We ran r2SCAN with HSE06 band edges on Si on Zr's site in ZrSi2O6 (C2/c) (in the growth that favours it most) (remark: further charges may be stable) and found that its E_f(q = +1, E_F = E_VBM) is 0.76 eV and its E_f(q = 0, E_F = E_VBM) is 2.03 eV.

We ran r2SCAN with HSE06 band edges on the point defect Eu_{Tm} in double perovskite Ba2TmNbO6 (in the growth that favours it most) and found that its E_f(q = +2, E_F = E_VBM) is -1.76 eV, its E_f(q = +1, E_F = E_VBM) is -1.04 eV, its E_f(q = 0, E_F = E_VBM) is 0.13 eV, its E_f(q = -1, E_F = E_VBM) is 3.58 eV and its E_f(q = -2, E_F = E_VBM) is 8.29 eV.

When the point defect V_{Zn} in orthorhombic ordered Hg0.25Zn0.75Se (Pmn21, orthorhombic) (site 2a at 0 0.83 0.49, in the growth that favours it most) is calculated with r2SCAN+rVV10 with HSE06 band edges, the formation energy (E_F = E_g/2) is 1.04 eV.

We ran DFT-r2SCAN on a dilute Mn solute in Nb (Im-3m) (remark: it replaces Nb) and found that its impurity solution energy relative to its pure element is 0.19 eV, its solution energy at the solubility limit is 0.24 eV, its ΔV on adding the solute is -3.8 Å³ per solute atom and its solute magnetic moment is 3.5 Bohr magnetons.